DFT results

When P on the Ga site (P_Ga) in GaP (charge +1, spin 1/2, about C3v symmetry, nucleus: Ga with 4 P at 2.35 to 2.43 Å, 4.57 Å from the atom with the most spin, mean of 6 alike) is calculated with PBEsol on HSE06 geometries (remark: the isotropic part lacks core polarization), the isotropic ⁶⁹Ga hyperfine coupling a is -3.89 MHz and the axial ⁶⁹Ga hyperfine coupling b (A∥ = a + 2b) is -0.43 MHz.

We ran r2SCAN on HSE06 geometries on the complex formed by As substituting for N and Ca substituting for Ga (As_N–Ca_Ga) in GaN (charge +2, spin 1/2, about C1 symmetry, nucleus: Ga with 3 N at 1.91 to 1.93 Å and 1 As at 2.36 Å, 2.36 Å from the atom with the most spin) (remark: the isotropic part lacks core polarization; in a test radical the isotropic part was over 25% off the all-electron value) and found that its isotropic ⁶⁹Ga hyperfine coupling a is -14.0 MHz and its axial ⁶⁹Ga hyperfine coupling b (A∥ = a + 2b) is 11.2 MHz.

When the complex formed by Ga substituting for Al and N substituting for O (Ga_Al–N_O) in θ-Al2O3 (charge 0, spin 1/2, on the Al site with 4 O at a mean 1.77 Å and the O site with 3 Al at a mean 1.79 Å, about C1 symmetry, nucleus: Ga with 3 O at 1.82 to 1.86 Å and 1 N at 1.85 Å, part of the defect, 1.85 Å from the atom with the most spin) is calculated with HSE06 (remark: the isotropic part lacks core polarization), the isotropic ⁶⁹Ga hyperfine coupling a is -130 MHz and the axial ⁶⁹Ga hyperfine coupling b (A∥ = a + 2b) is 3.49 MHz.

When Pd substituting for Ga (Pd_Ga) in monoclinic Ga2O3 (charge 0, spin 1/2, on the Ga site with 6 O at a mean 2.00 Å, about C1 symmetry, nucleus: Ga with 6 O at 1.89 to 2.10 Å, 3.08 Å from the atom with the most spin) is calculated with r2SCAN on HSE06 geometries (remark: the isotropic part lacks core polarization; in a test radical the isotropic part was over 25% off the all-electron value), the isotropic ⁶⁹Ga hyperfine coupling a is -24.3 MHz and the axial ⁶⁹Ga hyperfine coupling b (A∥ = a + 2b) is 0.74 MHz.